According to GGA-PBEsol, GeSi11 [Pmm2] (+1% uniaxial strain along [010]) has a computed direct gap Eg,dir of 0.424 eV.
At the GGA-PBEsol level, GaAlN2 [Pm] (-1.2% biaxial strain in the (010) plane) shows a computed direct gap Eg,dir of 3.001 eV.